Computed values

crystal & theory & remark & result & expt. \\
\hline
Pm-3m CuAu3(110) on Ia-3 La2O3(110) & r2SCAN+rVV10 with HSE06 band edges & this method failed a lab check: a barrier's change between two metals on one substrate & electron barrier 1.89 eV; hole barrier 3.02 eV & - \\
Fm-3m Cu(110) on Pa-3 PtAs2(110), fit 2 & r2SCAN+rVV10 with HSE06 band edges & this method failed a lab check: a barrier's change between two metals on one substrate & electron barrier 0.293 eV & - \\
TiSi/CdTe(001) Schottky junction & r2SCAN with HSE06 band edges & this method failed a lab check: a barrier's change between two contacts on one III–V crystal; this method failed a lab check: a barrier's change between two nitrides or other such compounds on Si or Ge & electron barrier 0.656 eV; hole barrier 0.587 eV & - \\
cubic Au(110)/hexagonal InN(11$\bar{2}$0) Schottky contact & r2SCAN+rVV10 with HSE06 band edges & this method failed a lab check: a barrier's change between two metals on one substrate & electron barrier -0.510 eV; hole barrier 1.19 eV & - \\
cubic Ag(111)/rhombohedral Y$_{6}$WO$_{12}$(10$\bar{1}$1) Schottky contact & r2SCAN+rVV10 with HSE06 band edges & this method failed a lab check: a barrier's change between two metals on one substrate & electron barrier 1.55 eV; hole barrier 2.86 eV & - \\
orthorhombic Ga(001)/cubic SiGe(110) Schottky contact & r2SCAN+rVV10 with HSE06 band edges & this method failed a lab check: a barrier's change between two metals on one substrate & electron barrier 0.905 eV; hole barrier 0.103 eV & - \\
cubic ThRh$_{3}$(110)/cubic CsBr(110) Schottky contact & r2SCAN+rVV10 with HSE06 band edges & this method failed a lab check: a barrier's change between two metals on one substrate & electron barrier 1.47 eV; hole barrier 4.09 eV & - \\
Pnma CoB(210) on Fd-3m C(100) & r2SCAN+rVV10 with HSE06 band edges & this method failed a lab check: a barrier's change between two metals on one substrate & electron barrier 4.17 eV; hole barrier 1.13 eV & - \\
Pt(111) on ZnWO4(010) (wolframite structure) & r2SCAN+rVV10 with HSE06 band edges & - & electron barrier 1.32 eV & - \\
P63/mmc Mg(0001) on P63mc AlN(0001)A & r2SCAN+rVV10 with HSE06 band edges & this method failed a lab check: a barrier's change between two metals on one substrate & electron barrier 2.34 eV; hole barrier 3.30 eV & Mg on AlN: Schottky barrier for electrons 1.64 eV (film, counter-electrode) \\
Ru(0001)/monolayer WSSe (S side down) & r2SCAN+rVV10 with HSE06 band edges & this method failed a lab check: a barrier's change between two contacts, against spectra & electron barrier 0.675 eV; hole barrier 1.25 eV & - \\
P63/mmc Ho(0001) on I4/mmm Li2CN2(101) & r2SCAN+rVV10 with HSE06 band edges & this method failed a lab check: a barrier's change between two metals on one substrate; 4f levels left out & electron barrier 1.14 eV; hole barrier 3.77 eV & - \\
Ag(110)/monolayer GaS & r2SCAN+rVV10 with HSE06 band edges & this method failed a lab check: a barrier's change between two contacts, against spectra & electron barrier 0.395 eV; hole barrier 2.88 eV & - \\
Nb$_{0.7}$Hf$_{0.3}$O$_{2.35}$–4H-SiC interface & r2SCAN with hybrid band edges & a learned potential made the glass; this method failed a lab check: barrier for electrons & electron barrier 0.0710 eV & - \\
tetragonal Hf$_{3}$Ge(100)/cubic C(100) Schottky contact & r2SCAN+rVV10 with HSE06 band edges & this method failed a lab check: a barrier's change between two metals on one substrate & electron barrier 3.95 eV; hole barrier 1.35 eV & - \\
Pm-3m HoRh(110) on Fm-3m KBr(100) & r2SCAN+rVV10 with HSE06 band edges & this method failed a lab check: a barrier's change between two metals on one substrate; 4f levels left out & electron barrier 1.27 eV; hole barrier 4.25 eV & - \\